Computed values

| Compound | Symmetry | expt. | Method | Formation energy from the elements [eV/atom] |
|---|---|---|---|---|
| β-InSe | P63/mmc | InSe (phase not stated): formation enthalpy = -28 kcal/mol (298 K) | r2SCAN+rVV10 | -0.7 |
| RuCrNi2O6 | No. 148 | - | r2SCAN+U | -1.4 |